DFT results

formula  symmetry  case  functional  remark  result
amorphous SiO2 surface with 4.1 OH nm⁻²  -  etch step (*O)SiF3 + HF(g) + HF(g) → *OH + HF(g) + SiF4(g) (HF breaking the last Si-O back bond, with a second HF as the proton's relay; once the site has reacted with 2 HF), site with one Si atom initially bonded to three F (1.57, 1.57, 1.57 Å) and one O (1.59 Å), 1.45 nm² surface cell  HSE06-D3(BJ)//r2SCAN+rVV10  not checked against measurements; one patch of a glass that a learned potential made; one site of one small amorphous model; the surface is metastable, as it has a lower form  pre-reaction coadsorption energy of both molecules, negative when bound -1.28 eV; net reaction energy including product desorption, relative to the separated reactants -0.02 eV; energy of the separated products relative to the separated reactants, at the most favourable site found -0.02 eV; ΔE_rxn (separated reactants → adsorbed products, before desorption) -0.56 eV; co-desorption energy of the two gaseous products 0.54 eV
gaseous SiCl3(NMe2)  -  name: trichloro(dimethylamino)silane  ωB97X-D3(BJ)  -  largest angle subtended at Si by Cl and N 114 °
H-transfer step from adsorbed CH3CCCCH2 to the Mo(110) surface, CH3CCCCH2* → CH3CCCCH* + H*  -  -  rev-vdW-DF2  not checked against measurements  ΔrE for separately adsorbed species -0.72 eV
Mo(PF3) adsorbate on the mixed molybdenum/nitrogen termination of beta-Mo2N(001)  -  -  optB88-vdW//rev-vdW-DF2  the same calculation in rev-vdW-DF2 missed its lab check  ΔEf [Mo(s), HF(g), PH3(g), H2(g) reference] -1.05 eV
isolated neutral In–Sb diatomic system  -  lowest-energy electronic solution found, vs. two non-interacting atoms  scalar-relativistic ωB97M-V  not checked against measurements  interaction energy at a separation of 0.8 Å 710.2 eV; interaction energy at a separation of 0.9 Å 454.6 eV; interaction energy at a separation of 1 Å 289.2 eV; interaction energy at a separation of 1.1 Å 183.4 eV; interaction energy at a separation of 1.2 Å 117.1 eV; interaction energy at a separation of 1.3 Å 75.42 eV
a-HfO2 with a surface OH coverage of 6.7 per nm²  -  reaction O-[C4H12NSi]* + Hf(NMe2)4 → O-Hf(NMe2)3* + [C4H12NSi]NMe2 (Hf(NMe2)4 = tetrakis(dimethylamido)hafnium) at a full inhibitor layer of bis(dimethylamino)dimethylsilane (bound by SiMe2(NMe2)2 + H* → SiC4H12N* + C2H7N; 1.7 per nm²), 1.19 nm² surface unit cell, gas-phase pressure of 10 Pa  transition-state theory on optB88-vdW//r2SCAN+rVV10  not checked against measurements; a higher saddle may lie on the way; an unconfirmed saddle; one patch of a glass that a learned potential made; other bonds change too; with estimated vibrations  decadic logarithm of the rate coefficient in s⁻¹ for reaction out of the adsorbed state at 250 °C -10.6
amorphous indium gallium zinc oxide with an atomic ratio of In:Ga:Zn = 3:1:1  -  O atom (bonded to 2 In, 1 Ga and 1 Zn; 2.37 Å from the defect) at interstitial H (charge +1; as a hydroxyl; nearest metals In at 2.5 Å, In at 2.8 Å, In at 2.9 Å, In at 3.1 Å and In at 3.1 Å)  DFT-r2SCAN  not checked against measurements; a learned potential made the glass; without the cell's charged background, about 0.2 eV higher per unit of positive charge; with the core hole its sign may differ  O 1s BE shift (initial state only) vs. mean O BE of the defect-free film 0.55 eV; ΔEB(O 1s, initial state) with respect to the same site in the defect-free cell 0.52 eV
c-silicon  -  nickel–boron defect pair (Ni_i–B_Si), lowest-energy configuration for each charge state  DD-r2SCAN  -  algebraically smallest eigenvalue of Pij, the elastic dipole tensor, in the -1 charge state with EF at the valence-band edge (positive if the crystal expands) -9.4 eV; intermediate principal component of the defect elastic dipole in charge state -1, Fermi energy at the valence-band maximum, positive for a defect that expands the host -9.4 eV; largest principal elastic dipole component, q = -1, Fermi level referenced to and set at the VBM (positive sign for lattice dilation) -8.5 eV
uncovered (111) face of copper  -  surface Cu atom (bonded to 9 Cu, and to Al of the adsorbate; level with the adsorbate-free surface's top heavy atom; one of 2 alike) beside intact adsorbed AlHMe2, surface coverage 1.14 nm⁻²  PBEsol ΔSCF on r2SCAN+rVV10 geometries  its lab check passed, but had no case like this  Cu 2p3/2 binding energy (referenced to the Fermi level, calibrated to one measured line) 932.70 eV; Cu 2p3/2 BE shift from the substrate signal -0.11 eV
aqueous hydrolysis of the Si-N bond of SiF3-N(SiH3)2 (Si3N4 cluster model) assisted by ethylenediamine (EDA)  -  3 additional explicit water molecules, 1 M etchant, associative mechanism  LC-ωPBE-D3(BJ)/SMD//B3LYP-D4  this method missed its lab check  relative Gibbs energy of the pre-reactive complex (25 °C, separated reactants as zero) 27.5 kJ mol⁻¹; free energy of intermediate 1 (adduct) at 25 °C with respect to the separated reactants -3.3 kJ mol⁻¹; relative free energy at 25 °C of the adduct formed as the second intermediate, with the sum of the isolated reactants set to zero -56.5 kJ mol⁻¹; Gibbs energy at 25 °C of the third activated complex (formation of the Si–O bond and transfer of hydrogen) taking the separated reactants as zero -16.0 kJ mol⁻¹; Int3 adduct free energy vs. free reactants (25 °C) -36.7 kJ mol⁻¹; ΔG_TS4 relative to the sum of the isolated reactants (H transfer, T = 25 °C) -19.7 kJ mol⁻¹
gas-phase reaction Hf(nBu)Cl3 → HfHCl3 + C4H8  -  C4H8: 1-butene  r2SCAN-D4//PBE0-D3(BJ)  not checked against measurements; the saddle lies below the separated products  Δ‡H at 298 K (one step) 111.3 kJ mol⁻¹
wurtzite GaN with B on 4.17% of the cation sites  -  (0001) film at -3% biaxial strain, one quasi-random Ga46B2N48 cell  DFT-PBEsol  not checked against measurements  electromechanical coupling factor kt² 0.3 %
zinc-blende Si0.5Ge0.5  -  migration of the phosphorus interstitial, an ordered alloy, path: the lowest for long-range travel, charge +1  DFT-r2SCAN  not checked against measurements  migration energy 0.47 eV
(11-20) 180° domain wall in wurtzite AlN  -  a-plane (armchair) inversion domain boundary, -3% basal-plane biaxial strain  HSE06 on r2SCAN+rVV10 geometries  not checked against measurements; small changes of the gap are unreliable  theoretical electronic band gap (of a single domain, on the supercell's k-mesh) 6.1 eV; theoretical electronic band gap (with the walls, on the supercell's k-mesh) 6.1 eV; VBM energy measured from the VBM of a single domain -0.03 eV; conduction-band edge shift relative to a single domain 0.00 eV
amorphous indium gallium zinc oxide with an atomic ratio of In:Ga:Zn = 1:3:6  -  O atom (bonded to 1 Ga and 3 Zn; 3.02 Å from the defect) at an O vacancy (charge +2; the missing O was bonded to 2 Ga and 2 Zn; nearest metals Zn at 2.4 Å, Ga at 2.4 Å, Zn at 2.5 Å, Ga at 3.0 Å and Zn at 3.1 Å)  DFT-r2SCAN  such values missed their lab check; a learned potential made the glass  oxygen-17 quadrupolar coupling C_Q -3.00 MHz; asymmetry parameter of the nuclear quadrupole interaction 0.86
hydroxylated monoclinic ZrO2(-111) with 4.5 bridging OH nm⁻²  -  reaction O-H* + Ru(tmm)(CO)3 → O-Ru(CO)3(tmm·H)* (Ru(tmm)(CO)3 = tricarbonyl(trimethylenemethane)ruthenium) at a full inhibitor layer of 3-hexyne (bound by hexyne + H* → C6H11*; 3.0 per nm²), A = 1.33 nm² per cell  HSE06-D3(BJ)//r2SCAN+rVV10  not checked against measurements  ΔE, separated reactants → adsorbed products 2.56 eV
SiH3N(C(CH3)(NCH3))(CH3)* → SiH2N(C(CH3)(NCH3))(CH3)* + H* on the Ru(10-11) surface  -  -  harmonic transition-state theory on r2SCAN+rVV10//rev-vdW-DF2  the same calculation in rev-vdW-DF2 missed its lab check on barriers; it probably has a faster way to split; no saddle, as the path falls straight to the products; a reactant or product has no intact minimum  log10 of the reverse rate constant in s⁻¹ at 300 °C, per site at unit coverages 6.7
gaseous Te(tBu)2  -  name: bis(tert-butyl)tellurium  CCSD(T)//ωB97X-D3(BJ)  not checked against measurements  vertical ionization energy 7.42 eV; adiabatic ionization energy 7.35 eV
H-passivated 4H-SiC(0001) with one H atom per top-layer Si  -  reaction Si-H* + Hf(NMe2)4 → Si-Hf(NMe2)3* + HNMe2 (Hf(NMe2)4 = tetrakis(dimethylamido)hafnium), A = 0.98 nm² per cell  HSE06-D3(BJ)//r2SCAN+rVV10  not checked against measurements; on the hexagonally stacked one of this polytype's two terraces  energy of the separated products relative to the separated reactants -0.05 eV
a single Ru adatom on Au(111)  -  -  DFT-PBEsol  the same calculation in r2SCAN+rVV10 missed its lab check on metal adatoms  E_ads (vs. isolated atom, negative = bound) -3.746 eV
PdF4 (palladium tetrafluoride)  Fdd2, No. 43  -  r2SCAN+rVV10//rev-vdW-DF2  not checked against measurements; counts from a falsely ferromagnetic state of an element  Gibbs free energy of formation at 200 °C from solid Pd and F2 gas at 1 bar (harmonic approximation) -1.059 eV atom⁻¹; Gibbs free energy of formation at 300 °C from solid Pd and F2 gas at 1 bar (harmonic approximation) -0.995 eV atom⁻¹; Gibbs free energy of formation at 400 °C from solid Pd and F2 gas at 1 bar (harmonic approximation) -0.931 eV atom⁻¹
gas-phase dissociative ionization e⁻ + GaH(OMe)2 → GaH(OMe)⁺ + OCH3 + 2 e⁻  -  -  CCSD(T)//ωB97X-D3(BJ)  not checked against measurements  0 K thermochemical threshold energy 11.07 eV
amorphous MgSiO3  -  reaction Si-O + H2O → Si-OH + H-O of one molecule with one Si-O bond, at one 1.61 Å bond picked as typical, with the attacked Si bonded to 4 O, and the leaving O to 1 Si and 3 Mg at angles of 82°, 99° and 113° to the bond  r2SCAN on r2SCAN+rVV10 geometries  not checked against measurements; a learned potential made the glass; other bonds change too; the search is unsure in glasses with a metal  relative energy ΔE of the reactant complex (free gas + empty glass = 0) 0.25 eV
cubic SrTiO3  Pm-3m  F on O's site, with the pure elements as reservoirs  rev-vdW-DF2 with HSE06 band edges  not checked against measurements  formation energy with the Fermi level at midgap -1.86 eV; stable charge state q at midgap EF 1 e